| Compound | Case | Functional | Remark | Work-function-corrected Cr 2p3/2 binding energy shift vs. Cr with 6 bonded C neighbours in Cr(CO)<sub>6</sub> vapour (Φ of the adsorbate-free surface added) [eV] |
|---|---|---|---|---|
| O-covered Ir(111) (0.25 ML, fcc sites, 2×2) | Cr atom (in C4CrO4; bonded to 4 C, and to 3 Ir of the surface) of reacted Cr(CO)6 (split into C4CrO4 (on Ir), CO2 (with O from the slab, with no bond to the surface) and CO (on Ir)), adsorption density 0.98 nm⁻² | PBEsol ΔSCF on r²SCAN+rVV10 geometries | not checked against measurements; other products may be lower; less sure for a transition metal in a compound | -1.89 |